Calculated properties

* α-aluminum oxide, Mo incorporated on the Al sublattice, charge -1, spin 1, about C3 symmetry, nucleus: O with 4 Al at 1.85 to 1.98 Å, 3.8 Å from the atom with the most spin, mean of 3 alike: r2SCAN on HSE06 geometries ¹⁷O NQCC 2.26 MHz, Voronoi spin population of the atom 0.001 electrons